First-principles data

* WCoMo2 in C2/m: DFT (PBEsol) mean distance from Mo to its 8 nearest neighbours 2.662 Å, mean distance from Co to its 8 nearest neighbours 2.657 Å